r²SCAN+rVV10 gives KTl2LaCl6 (space group P21/c) a nearest neighbours (La–Cl) of 2.79 Å, a nearest neighbours (K–Cl) of 3.05 Å and a nearest neighbours (Tl–Cl) of 3.08 Å.
r²SCAN+U gives CsSrCrO4 (space group P21/m) an electron density of states mass of 3.2 m_e, an effective density of conduction states at 300 K of 1.4e+20 per cm³, a distance to the next conduction band of its spin of 0.14 eV, a distance to the conduction bottom of the other spin of 0.80 eV, a hole mass of 8.4 m_e and a hole density of states mass of 5.3 m_e.
r²SCAN predicts that BaAuAl₂ (space group R3m) has a plasma frequency of 4.01 eV, a rms Fermi velocity of 5.29 ×10⁵ m/s, a resistivity times mean free path of 18.4 ×10⁻¹⁶ Ω m², a lowest plasma frequency of 3.10 eV, a highest plasma frequency of 4.39 eV and a resistivity times mean free path along best axis of 17.1 ×10⁻¹⁶ Ω m².
r²SCAN+rVV10 predicts that Cs₂ThI₅Cl (space group I4mm) has a nearest neighbours (Th–Cl) of 2.64 Å, a nearest neighbours (Th–I) of 3.05 Å and a nearest neighbours (Cs–I) of 4.12 Å.
r²SCAN predicts that Ca₂ScPd₉ (space group P4/mmm) has a formation energy of -0.64 eV/atom.
r²SCAN predicts that Ti₆IrPt (space group Pm3̄) has a mean Bader basin volume (Ti) of 11.8 Å³, a mean Bader basin volume (Ir) of 28.3 Å³ and a mean Bader basin volume (Pt) of 27.5 Å³.
r²SCAN+rVV10 predicts that Rb₂HfBr₄F₂ (space group C2/m) has an electrons per atom (filled shells, Rb 4p) of 6.0, a band centre from the valence band top (filled shells, Rb 4p) of -9.24 eV, an electrons per atom (filled shells, Hf 5d) of 1.8, a band centre from the valence band top (filled shells, Hf 5d) of -3.09 eV, an electrons per atom (filled shells, Br 4p) of 5.5 and a band centre from the valence band top (filled shells, Br 4p) of -1.42 eV.
r²SCAN+rVV10 gives KBaCuBr₄ (space group P2₁/m) a quadrupole coupling size (Ba) of 39.0 MHz, a highest NQR line (Ba) of 21.8 MHz, a field gradient Vzz (Cu) of -0.66 ×10²¹ V/m², a field gradient's asymmetry (Cu) of 0.58, a quadrupole coupling size (Cu) of 3.49 MHz and a highest NQR line (Cu) of 1.84 MHz.
r²SCAN predicts that Zr4InAlC2 (space group P-6m2) has a volume of 17.9 Å³/atom.
r²SCAN predicts that MgPtZn₁₁ (space group C2/m) has a unscreened plasma energy of free electrons of 6.16 eV, a least unscreened plasma energy over polarisations of 5.73 eV, a lowest plasmon of 12.44 eV, a plasmonic quality −ε1/ε2 at 633 nm of 0.78, a sunlight absorbed by an opaque piece of 23 % and a daylight through a 10 nm film of 15 %.
r²SCAN gives Mg₆IrPd₅ (space group Cmmm) a states at the Fermi level of 0.30 per eV per atom.
r²SCAN gives La₃CoAg (space group C2/m) a mean Bader charge (La) of 0.94 e, a mean Bader charge (Co) of -1.48 e and a mean Bader charge (Ag) of -1.33 e.
r²SCAN+U gives CrVO4-type FeVO₄ a mean Bader charge (Fe) of 2.00 e, a mean Bader charge (V) of 2.29 e and a mean Bader charge (O) of -1.07 e.
r²SCAN+rVV10 predicts that La₃Bi₂Te (space group Immm) has an absorption of a small sphere in water (400 to 700 nm) of 11 μm²/μm³ and an absorption of a small sphere in water (700 to 1350 nm) of 3.8 μm²/μm³.
r²SCAN predicts that Ba₈IrPtAu₂ (space group P2/m) has a states at the Fermi level per eV per atom of its element (Ba 5d) of 0.45, a states at the Fermi level per eV per atom of its element (Ir 5d) of 0.12, a states at the Fermi level per eV per atom of its element (Pt 5d) of 0.049 and a states at the Fermi level per eV per atom of its element (Au 5d) of 0.014.
r²SCAN predicts that Ba₃PaPu₂O₉ (space group C2/m) has an electron mass (at 20° from [101]) of 13 m_e and an electron mass (along b) of 47 m_e.
r²SCAN predicts that Gd₂Co₂I (space group P6̄m2) has a resistivity times mean free path along worst axis of 128 ×10⁻¹⁶ Ω m².
r²SCAN gives Hf₆PdC₄ (space group Cmcm) a states at the Fermi level per eV per atom of its element (Hf 5d) of 0.36, a states at the Fermi level per eV per atom of its element (Pd 4d) of 0.16 and a states at the Fermi level per eV per atom of its element (C 2p) of 0.082.
r²SCAN shifted to the HSE06 gap predicts that Cs₂RbK₃F₆ (space group C2/m) has a refractive index at long wavelengths of 1.46, an electronic permittivity of 2.12, a refractive index at 589 nm of 1.47, a birefringence at long wavelengths of 0.003, a birefringence at 589 nm of 0.004 and a Abbe number of 85.
r²SCAN+rVV10 predicts that SnBiP (space group C2/m) has a plasma frequency of 6.07 eV, a rms Fermi velocity of 9.50 ×10⁵ m/s, a resistivity times mean free path of 14.2 ×10⁻¹⁶ Ω m², a lowest plasma frequency of 4.48 eV, a highest plasma frequency of 7.43 eV and a resistivity times mean free path along best axis of 10.0 ×10⁻¹⁶ Ω m².
r²SCAN+rVV10 predicts that Ag₂CdGeTe₂Se₂ (space group Fmm2) has an interband ε2 (0.5 eV) of 1.9, an interband ε2 (0.75 eV) of 2.6, an interband ε2 (1 eV) of 3.8, an interband ε2 (1.25 eV) of 3.4, an interband ε2 (1.5 eV) of 4.4 and an interband ε2 (2 eV) of 4.9.
r²SCAN+U predicts that Ca₂FeO₄ (space group I4/mmm) has a volume of 11.9 Å³/atom.
r²SCAN predicts that Sc₂Pt₄AlSn (space group Amm2) has an interband ε2 (3 eV) of 12 and an interband ε2 (5 eV) of 12.
r²SCAN gives Zr₂CuIn (space group I4/mmm) an electrons per atom (filled shells, In 5p) of 2.6 and a band centre from the Fermi level (filled shells, In 5p) of -2.64 eV.